compound  symmetry  case  functional  result  experimental value
ordered PbSe$_{0.5}$Te$_{0.5}$  Cm  -  r2SCAN  density 7.967 g cm⁻³; mean nearest-neighbor separation 3.050 Å; a 14.94 Å; unit cell dimension b 4.493 Å; lattice constant c 12.83 Å; angle between the a and c axes of the conventional cell 115.6 deg  -
zinc-blende GaN  F-43m  at 1.5 GPa  rVV10  density 5.873 g cm⁻³; mean nearest-neighbor separation 1.974 Å; closest interatomic contact involving gallium 1.974 Å  GaN (zincblende, F-43m) at ambient pressure: density 6.095 g/cm³
SnTiS$_2$Se$_2$  Pm  -  PBE+D3(BJ)  density 4.822 g cm⁻³; mean nearest-neighbor separation 2.506 Å; a 5.878 Å; unit cell dimension b 3.535 Å; lattice constant c 6.442 Å; angle between the a and c axes of the conventional cell 90.51 deg  -
Ir$_5$Pt$_3$Si$_8$  Cm  -  PBE  density 12.41 g cm⁻³; mean nearest-neighbor separation 2.414 Å; a 12.29 Å; unit cell dimension b 7.014 Å; lattice constant c 5.497 Å; angle between the a and c axes of the conventional cell 90.46 deg  -
ordered AlSb$_{0.25}$As$_{0.5}$P$_{0.25}$  P-42m  -  PBE  density 3.494 g cm⁻³; mean nearest-neighbor separation 2.473 Å; a 5.802 Å; lattice constant c 5.796 Å; average nearest-neighbor distance at the 4-coordinate Al site 2.513 Å  -
fcc palladium  -  (001) biaxial strain, ε = -1%  r2SCAN  density 11.89 g cm⁻³; mean nearest-neighbor separation 2.736 Å; minimum distance from Pd to its nearest neighbors 2.736 Å; longest Pd bond length in the first coordination shell 2.772 Å; out-of-plane strain ε$_⊥$ for the (001) orientation 1.567 %  unstrained Pd (fcc, Fm-3m): density 11.97 g/cm³ (293 K)
ilmenite-type lithium metatantalate  -  -  PBE  density 6.794 g cm⁻³; mean nearest-neighbor separation 1.973 Å; a 5.255 Å; lattice constant c 14.46 Å; average nearest-neighbor distance at the 3-coordinate Ta site 1.926 Å  LiTaO3 (R3c): density 7450 kg/m³ (single crystal, trigonal 3m)
HgCd4S5  R3m  -  PBEsol  density 5.393 g cm⁻³; mean nearest-neighbor separation 2.529 Å; a 4.136 Å; lattice constant c 50.53 Å; average nearest-neighbor distance at the 4-coordinate Cd site 2.528 Å  HgCd4S5 (phase not stated): density 5.492 g/cm³ (orthorhombic, X-ray density from lattice parameters)
Y2ScGaN4  R3m  -  PBEsol  density 5.895 g cm⁻³; mean nearest-neighbor separation 2.286 Å; a 3.289 Å; lattice constant c 31.45 Å; average nearest-neighbor distance at the 6-coordinate Ga site 2.224 Å  -
ordered PbS$_{0.375}$Se$_{0.625}$  Pmmm  -  r2SCAN  density 7.835 g cm⁻³; mean nearest-neighbor separation 3.035 Å; a 4.313 Å; unit cell dimension b 8.627 Å; lattice constant c 12.24 Å  -
ordered AlP$_{0.4}$As$_{0.4}$Sb$_{0.2}$  Imm2  -  r2SCAN  density 3.372 g cm⁻³; mean nearest-neighbor separation 2.447 Å; a 4.028 Å; unit cell dimension b 4.029 Å; lattice constant c 28.43 Å; average nearest-neighbor distance at the 4-coordinate Al site 2.467 Å  -
VNaO$_2$S  P4/mmm  -  PBEsol  density 3.519 g cm⁻³; mean nearest-neighbor separation 2.108 Å; a 3.697 Å; lattice constant c 4.764 Å; average nearest-neighbor distance at the 4-coordinate V site 1.849 Å  -
MgZrO$_3$ (magnesium zirconium trioxide)  P4mm  -  r2SCAN  density 3.832 g cm⁻³; mean nearest-neighbor separation 2.008 Å; a 3.922 Å; lattice constant c 4.606 Å; average nearest-neighbor distance at the 5-coordinate Zr site 2.033 Å  -
NbY  Pm-3m  -  PBE  density 6.434 g cm⁻³; mean nearest-neighbor separation 3.124 Å; a 3.607 Å; closest interatomic contact involving niobium 3.124 Å  -
ordered SnS$_{0.5}$Se$_{0.5}$  Amm2  -  rev-vdW-DF2  density 5.656 g cm⁻³; mean nearest-neighbor separation 2.670 Å; a 4.198 Å; unit cell dimension b 4.188 Å; lattice constant c 11.64 Å; average nearest-neighbor distance at the 5-coordinate Sn site 2.913 Å  -
NiMnPtFe  Pmmm  -  PBE  density 11.54 g cm⁻³; mean nearest-neighbor separation 2.632 Å; a 3.661 Å; unit cell dimension b 3.782 Å; lattice constant c 3.788 Å; average nearest-neighbor distance at the 12-coordinate Mn site 2.647 Å  -
Co3Au3PdZn  P4mm  -  PBEsol  density 14.06 g cm⁻³; mean nearest-neighbor separation 2.648 Å; a 2.747 Å; average nearest-neighbor distance at the 12-coordinate Au site 2.713 Å  -
Nb$_2$MoN$_3$  P-3m1  -  r2SCAN  density 8.499 g cm⁻³; mean nearest-neighbor separation 2.182 Å; a 3.108 Å; lattice constant c 7.564 Å; average nearest-neighbor distance at the 6-coordinate Mo site 2.200 Å  -
delafossite AlAuO$_2$  R-3m  -  PBE  density 9.264 g cm⁻³; mean nearest-neighbor separation 1.989 Å; a 2.932 Å; lattice constant c 18.48 Å; average nearest-neighbor distance at the 2-coordinate Au site 2.132 Å  -
PbMgCa$_2$Ge$_2$  I-4  -  PBE  density 4.369 g cm⁻³; mean nearest-neighbor separation 3.011 Å; a 7.035 Å; lattice constant c 14.04 Å  -
trigonal SbNbAs2Cl2  P3m1  -  PBE+D3(BJ)  density 5.351 g cm⁻³; mean nearest-neighbor separation 2.683 Å; a 3.496 Å; lattice constant c 12.77 Å; average nearest-neighbor distance at the 3-coordinate As site 2.630 Å  -
TaSnBa$_2$O$_6$  P4/mmm  -  PBE  density 7.435 g cm⁻³; mean nearest-neighbor separation 2.230 Å; a 4.189 Å; lattice constant c 8.531 Å; average nearest-neighbor distance at the 6-coordinate Sn site 2.163 Å  -
chalcopyrite magnesium silicon nitride  -  -  PBEsol  density 3.145 g cm⁻³; mean nearest-neighbor separation 1.840 Å; a 4.608 Å; lattice constant c 7.995 Å; average nearest-neighbor distance at the 4-coordinate N site 1.925 Å  MgSiN2 (Pna21): density 3.12 g/cm³ (X-ray density, X-ray powder diffraction)
TaMg$_4$Ca  P-6m2  -  PBE  density 3.619 g cm⁻³; mean nearest-neighbor separation 2.914 Å; a 5.852 Å; lattice constant c 9.849 Å; average nearest-neighbor distance at the 16-coordinate Ta site 3.483 Å  -
NdAgO$_2$  I4$_1$/amd  -  PBE  density 7.382 g cm⁻³; mean nearest-neighbor separation 2.381 Å; a 4.675 Å; lattice constant c 11.70 Å; average nearest-neighbor distance at the 4-coordinate Ag site 2.401 Å  -
ordered InP$_{0.5}$As$_{0.5}$  P3m1  -  PBE  density 4.974 g cm⁻³; mean nearest-neighbor separation 2.610 Å; a 4.285 Å; lattice constant c 7.045 Å; average nearest-neighbor distance at the 4-coordinate In site 2.630 Å  -
ZnSnTe$_2$  I4/mcm  -  PBE  density 6.346 g cm⁻³; mean nearest-neighbor separation 3.061 Å; a 7.893 Å; lattice constant c 7.381 Å; average nearest-neighbor distance at the 14-coordinate Te site 3.614 Å  -
InSe  P63/mmc  -  PBEsol  density 6.520 g cm⁻³; mean nearest-neighbor separation 2.919 Å; a 3.973 Å; lattice constant c 7.219 Å; closest interatomic contact involving indium 2.919 Å  InSe (rhombohedral, R3m): density 5.53 g/cm³
TiGe2  I4/mmm  -  PBE  density 6.513 g cm⁻³; mean nearest-neighbor separation 2.769 Å; a 3.374 Å; lattice constant c 8.651 Å; closest interatomic contact involving titanium 2.769 Å  TiGe2 (TiSi2 type, Fddd): density 6.69 g/cm³ (X-ray)
FeZnBaH$_6$  F-43m  -  PBEsol  density 4.817 g cm⁻³; mean nearest-neighbor separation 1.797 Å; a 7.145 Å; average nearest-neighbor distance at the 12-coordinate Zn site 2.534 Å  -
Ba2ZrHfO6  P4/mmm  started as Pmmm  PBE  density 7.082 g cm⁻³; mean nearest-neighbor separation 2.278 Å; a 4.218 Å; lattice constant c 8.439 Å; closest interatomic contact involving zirconium 2.109 Å  -
In3Ga3N4Sb2  P3m1  -  PBEsol  density 6.681 g cm⁻³; mean nearest-neighbor separation 2.237 Å; a 3.311 Å; lattice constant c 22.34 Å; average nearest-neighbor distance at the 4-coordinate N site 2.064 Å  -